VCrFe2 [F-43m], (110) surface, 6.0 Å film; MACE-MPA-0 (machine-learned potential); surface energy 2.66 J/m2
ordered Cd₀.₅Zn₀.₅S₀.₅Se₀.₅(0 1 0) slab [Pm], 18.1 Å slab; MACE-MPA-0 (machine-learned potential); surface energy 0.23 J/m2
TaNbWRu [F-43m], (110) surface, 4.5 Å film; PET-MAD-S 1.6 (machine-learned potential); surface energy 2.79 J/m2
UAsTe(1 0 0) slab [P4/nmm], 10.2 Å slab; PBEsol+SOC; surface energy 1.10 J/m2
tin monoarsenide(101̄0) slab [P6₃/mmc], 13.7 Å slab; PBEsol; surface energy 0.55 J/m2
SrNi4P2 [P42/mnm], (001) surface, 5.2 Å film; HSE06 (remark: doubtful: it includes the strain energy of another functional's geometry); surface energy 1.22 J/m2
BaAg₄Sb₂(1 0 0) slab [P4₂/mnm], 4.2 Å slab; r²SCAN+SOC; surface energy 0.66 J/m2
MnRhTe(1 1 0) slab [F4̄3m], 4.3 Å slab; PBEsol; surface energy 1.07 J/m2